Computed values

Calculations on an atomically thin sheet of 2H-WSSe (3 layers) with r2SCAN+D3(BJ) (remark: doubtful) yield an ionization potential (IP) of 3.86 eV. With PBE+D3(BJ), we obtain for a sheet of BiSbSeTe2 (R3m) (2 layers) (remark: doubtful) an ionization potential (IP) of 4.87 eV.